Calculations on Sb_2 cluster on TiN(111) with F at 100% of the next-layer N sites (lowest form found, unreacted with the surface) with r²SCAN+rVV10 (remark: this method missed its lab check; an idealized termination) yield an average energy per atom needed to remove all atoms of the cluster from the surface to vacuum as free atoms of 1.55 eV.

With PBEsol, we obtain for the Nb_3 cluster on α-cristobalite SiO2(101) (2.4 OSiMe3/nm², 2.4 OH/nm²) (lowest form found, unreacted with the surface) (remark: the same calculation in r2SCAN+rVV10 missed its lab check; may include a change of the surface itself; an atom lies within the surface; rests on an intact structure that is metastable against reacting with the surface; the program warned about an electronic state; a cluster reacted with the surface in this method; the heaped form may be barely stable, or a saddle) an average energy per atom needed to remove all atoms of the cluster from the surface to vacuum as free atoms of 4.03 eV.

With HSE06+D3(BJ)//r²SCAN+rVV10, we obtain for Ni_6 cluster supported on a MoTe2 monolayer (lowest form found, unreacted with the surface) (remark: the same calculation in r2SCAN+rVV10 missed its lab check; an atom lies within the surface; rests on an intact structure that is metastable against reacting with the surface) an average energy per atom needed to remove all atoms of the cluster from the surface to vacuum as free atoms of 2.56 eV and a dissociation energy into adsorbed 4-atom and 2-atom clusters of -1.63 eV.